IrTeI [F4̄3m]; HSE06; theoretical minimum vertical gap between the valence and conduction bands 1.70 eV
Bi₄O₅Se [C2/m]; HSE06; theoretical minimum vertical gap between the valence and conduction bands 1.39 eV
NaGeP [P63mc]; HSE06; theoretical minimum vertical gap between the valence and conduction bands 1.98 eV
K₂B₂S₃O₁₃ [C2]; HSE06; theoretical minimum vertical gap between the valence and conduction bands 8.09 eV